DFT results

Formula & Symmetry & System & Functional & Remark & Result \\
\hline
1T-SnSSe & - & two-dimensional structure, 3 layers & HSE06@PBE & doubtful & ionization potential (IP) 6.87 eV \\
orthorhombic Zr$_{3}$VCo$_{2}$ & Fmm2 & - & r2SCAN-L & - & D(E) averaged from about 0.4 eV below to about 0.4 eV above E$_{F}$ 1.302 states/eV per atom \\
SrAcFeO4 & I4mm & - & r2SCAN meta-GGA & - & D(E) averaged from about 0.4 eV below to about 0.4 eV above E$_{F}$ 0.141 states/eV per atom; spin polarization near the Fermi level -56.54 %; largest atomic spin magnetic moment 3.873 μ_B \\
monoclinic Ti$_{2}$CrN$_{3}$ & C2/m & Bi dopant on a Ti site (site 2 of 3), 12.5% Bi & DFT (PBEsol) & - & D(E) averaged from about 0.4 eV below to about 0.4 eV above E$_{F}$ 0.379 states/eV per atom; spin polarization near the Fermi level -27.48 %; cell spin magnetic moment 6.355 μ_B; largest atomic spin magnetic moment 1.855 μ_B \\
Sc4Au3Sn & R-3m & (10-10) surface, 5.6 Å film & HSE06 hybrid DFT & doubtful: it includes the strain energy of another functional's geometry & surface energy σ 1.17 J m⁻² \\
Cu2CrSe4 & P-42m & - & vdW-DF-cx & doubtful: it includes the strain energy of another functional's geometry & E$_{f}$ -0.13 eV/atom \\
In5P4As & I-4 & (100) surface, 18.7 Å film & DFT (PBEsol) & - & surface energy σ 0.87 J m⁻² \\
cubic Zn$_{3}$PbSe$_{4}$ & Pm$\bar{3}$m & - & HSE06 hybrid DFT & - & compression modulus 66 GPa \\